First-principles data

We ran LDA on Cd2SiGePAs3 [P1] (remark: doubtful: the gap is so narrow that the bands may be inverted) and found that its direction-averaged hole mass m_h (harmonic mean) is 0.059 m_0.